Rb4Bi2Si2O7(CO3)2 in C2 | r2SCAN+rVV10 | cell volume per atom 15.3 Å3/atom
RbBO$_2$ in R$\bar{3}$c, #167 | r2SCAN | formation energy from the elements -2.44 eV atom⁻¹; vs experimental value: formation enthalpy = -971 kJ/mol (298 K)
magnesium nickel scandium oxide Mg$_{10}$Ni$_5$Sc$_4$O$_{21}$ in C2/m, #12 | HSE06 | cell volume per atom 10.0 Å3/atom
InTi4N3 in P63/mmc, neutral In vacancy, In-rich | r2SCAN | defect formation enthalpy ΔH$_f$ 1.89 eV
β-SO$_3$ | r2SCAN | density 2.38 g cm⁻³ | decomposition energy ΔE$_d$ (compound minus competing phases) -185 meV atom⁻¹ | E$_{coh}$ 3.99 eV atom⁻¹; vs experimental value: density = 2.42 g/cm³ (asbestos-like form); SO3 (phase not stated): cohesive energy = 1480.8 kJ/mol (298 K)
NdBN3H3 in P63/m, (10-10) surface | r2SCAN (remark: 4f levels left out) | E$_{vac}$ − E$_{VBM}$ 4.39 eV
TaRePtZn in F-43m | r2SCAN | formation energy from the elements -0.29 eV atom⁻¹
strontium magnesium nitride SrMg$_2$N$_2$ in P$\bar{3}$m1, #164 | G0W0@r2SCAN | calculated fundamental band gap from G₀W₀ 3.41 eV
Mn-Fe-Co compound MnFe$_3$Co$_4$ in Im$\bar{3}$m, #229 | r2SCAN | bulk modulus B$_0$ 203 GPa
bismuth copper oxide BiCuO$_2$ in P2/c, #13, (010) facet | r2SCAN+U+rVV10 | E$_{vac}$ − E$_{VBM}$ 4.19 eV
Lu$_8$Si$_8$O$_{27}$ in P1, #1 | r2SCAN | formation energy from the elements -3.40 eV atom⁻¹
zinc iron rhodium oxide Zn$_2$Fe$_3$RhO$_8$ in R$\bar{3}$m, #166 | r2SCAN+U | formation energy from the elements -1.60 eV atom⁻¹
La-Ni-Ir compound LaNi$_2$Ir$_3$ in P6/mmm, #191, (11$\bar{2}$0) facet, spin polarisation off | PBEsol | work function 4.28 eV
indium niobium molybdenum oxide In$_4$Nb$_7$Mo$_5$O$_{24}$ in Pm, #6 | r2SCAN | cell volume per atom 15.1 Å3/atom
titanium thallium carbide Ti$_3$TlC in Pm$\bar{3}$m, #221 | r2SCAN | cell volume per atom 15.3 Å3/atom
NaInGeSe$_4$ in I222, #23 | r2SCAN+rVV10 | shear modulus G 11 GPa | E 27 GPa